Calculated properties

With DFT-r2SCAN, we obtain for Sb incorporated on the As sublattice in hexagonal AsBNb2 [P6_3/mmc] (1 in 8) a DOS within ~0.4 eV of EF of 0.294 states/eV per atom.

Calculations on Mn incorporated on the Si sublattice in B2 cobalt monosilicide (1 in 16) with DFT-PBEsol yield a DOS within ~0.4 eV of EF of 0.662 states/eV per atom, a spin polarisation in the vicinity of the Fermi level of -37.46 %, a total spin moment per cell of 13.52 μB and a largest atomic spin magnetic moment of 3.292 μB.

Calculations on a neutral O vacancy (site 2 of 3) in La3InO3 [C2/m] (28-atom cell) with DFT-r2SCAN (remark: doubtful) yield a DOS within ~0.4 eV of EF of 0.258 states/eV per atom.

With DFT-r2SCAN, we obtain for Bi incorporated on the Te sublattice in trigonal PtSeTe [P-3m1] (12.5% Bi) a DOS within ~0.4 eV of EF of 0.271 states/eV per atom.

With DFT-PBEsol, we obtain for Ga incorporated on the Ge sublattice (5-fold site) in tetragonal CoGe3La [I4mm] (1 in 15) a DOS within ~0.4 eV of EF of 0.386 states/eV per atom.

Calculations on Ga6N5As [Cm] with PBEsol+D3(BJ) yield a DOS within ~0.4 eV of EF of 0.041 states/eV per atom.

With DFT-r2SCAN, we obtain for tetragonal CaGe6Mn4 [I-42m] a DOS within ~0.4 eV of EF of 0.514 states/eV per atom, a spin polarisation in the vicinity of the Fermi level of -31.79 % and a largest atomic spin magnetic moment of 2.340 μB.

Calculations on Ta incorporated on the Ti sublattice in rhombohedral Mo4Ti [R-3m] (1 in 7) with r2SCAN+SOC yield a DOS within ~0.4 eV of EF of 0.534 states/eV per atom.